First-principles data

HSE06 run on HfO2 in Pca21, Sc on Hf's site next to Ti on Hf's site (remark: the host may rearrange around Sc_Hf–Ti_Hf(+2); the host may rearrange around Sc_Hf(+1)) finished: binding energy of the complex for Sc_Hf^1+ + Ti_Hf^1+ → (Sc_Hf-Ti_Hf)^2+ (isolated defects minus complex) = 0.08 eV
HSE06 run on alpha-Al2O3, O_i-O_i associate (remark: O_i–O_i(-4) may not be converged) finished: binding energy of the complex for O_i^2- + O_i^2- → (O_i-O_i)^4- (isolated defects minus complex) = 0.08 eV
HSE06 run on zinc-blende SiGe in F-43m, As on Si's site next to P on Si's site, an ordered alloy (remark: As_Si–P_Si can rearrange into a lower defect; P_Si(+1) can rearrange into a lower defect) finished: binding energy of the complex for As_Si^1+ + P_Si^1+ → (As_Si-P_Si)^2+ (isolated defects minus complex) = -0.28 eV
PBE0 run on bixbyite In2O3 in Ia-3, Si on In's site next to interstitial F (remark: Si_In–F_i(0) is lower with its parts further apart; Si_In–F_i can rearrange into a lower defect; F_i can rearrange into a lower defect) finished: binding energy of the complex for Si_In^1+ + F_i^1- → (Si_In-F_i)^0 (isolated defects minus complex) = 0.57 eV
HSE06 run on diamond-cubic Ge in Fd-3m, In on Ge's site next to N on Ge's site finished: binding energy of the complex for In_Ge^1- + N_Ge^1+ → (In_Ge-N_Ge)^0 (isolated defects minus complex) = 1.32 eV, binding energy of the complex for In_Ge^1- + N_Ge^0 → (In_Ge-N_Ge)^1- (isolated defects minus complex) = 0.98 eV
HSE06 run on anatase (TiO2), Mg_Ti-Al_Ti associate (remark: the host may rearrange around Al_Ti–Mg_Ti(0)) finished: binding energy of the complex for neutral defects (isolated defects minus complex) = 1.43 eV
PBE0 run on B4 ZnO, H_i-H_i associate finished: binding energy of the complex for H_i^1+ + H_i^1+ → (H_i-H_i)^2+ (isolated defects minus complex) = -0.29 eV
HSE06 run on cubic C in No. 227, Si_C-Si_C associate finished: binding energy of the complex for Si_C^0 + Si_C^0 + h⁺ → (Si_C-Si_C)^1+ (isolated defects minus complex) = -2.60 eV, binding energy of the complex for Si_C^0 + Si_C^0 → (Si_C-Si_C)^0 (isolated defects minus complex) = -2.95 eV, binding energy of the complex for Si_C^0 + Si_C^0 + 2 e⁻ → (Si_C-Si_C)^2- (isolated defects minus complex) = -2.63 eV
HSE06 run on beta-Si3N4, V_Si-C_Si associate (remark: C_Si–v_Si(-4) may not be converged; C_Si–v_Si can rearrange into a lower defect; v_Si(-4) may not be converged; v_Si can rearrange into a lower defect) finished: binding energy of the complex for C_Si^0 + V_Si^4- → (C_Si-V_Si)^4- (isolated defects minus complex) = 0.96 eV
PBE0 run on sinoite (Si2N2O), F_O-B_Si associate finished: binding energy of the complex for B_Si^1- + F_O^1+ → (B_Si-F_O)^0 (isolated defects minus complex) = 2.80 eV
HSE06 run on zircon-type HfSiO4, N_O-N_O associate finished: binding energy of the complex for N_O^1+ + N_O^1+ → (N_O-N_O)^2+ (isolated defects minus complex) = 3.27 eV, binding energy of the complex for N_O^0 + N_O^1+ → (N_O-N_O)^1+ (isolated defects minus complex) = 2.46 eV, binding energy of the complex for N_O^0 + N_O^0 → (N_O-N_O)^0 (isolated defects minus complex) = 1.32 eV, binding energy of the complex for N_O^1- + N_O^1- → (N_O-N_O)^2- (isolated defects minus complex) = -0.37 eV
HSE06 run on zinc-blende ZnTe, Cl_Te-Al_Zn associate (remark: Al_Zn–Cl_Te can rearrange into a lower defect) finished: binding energy of the complex for Fermi level at the valence band maximum (isolated defects minus complex) = -0.23 eV, binding energy of the complex for Fermi level in the middle of the gap (isolated defects minus complex) = -0.23 eV
HSE06 run on cubic BAs, H_i-Si_As associate finished: binding energy of the complex for Si_As^1- + H_i^1+ → (Si_As-H_i)^0 (isolated defects minus complex) = 1.67 eV, binding energy of the complex for Si_As^1- + H_i^1- → (Si_As-H_i)^2- (isolated defects minus complex) = -0.34 eV
HSE06 run on cuprite (Cu2O), N_O-Mg_Cu associate (remark: Mg_Cu–N_O(0) has rearranged away from the named sites) finished: binding energy of the complex for Mg_Cu^1+ + N_O^1- → (Mg_Cu-N_O)^0 (isolated defects minus complex) = 1.10 eV
r²SCAN run on 4H-SiC, Sc_Si-B_C associate (remark: B_C–Sc_Si can rearrange into a lower defect) finished: binding energy of the complex for B_C^0 + Sc_Si^0 → (B_C-Sc_Si)^0 (isolated defects minus complex) = 1.23 eV, binding energy of the complex for B_C^0 + Sc_Si^1- → (B_C-Sc_Si)^1- (isolated defects minus complex) = 0.55 eV, binding energy of the complex for B_C^1- + Sc_Si^1- → (B_C-Sc_Si)^2- (isolated defects minus complex) = -1.14 eV
r²SCAN run on beta-Ga2O3, Zr_Ga-F_O associate finished: binding energy of the complex for F_O^1+ + Zr_Ga^1+ → (F_O-Zr_Ga)^2+ (isolated defects minus complex) = -0.58 eV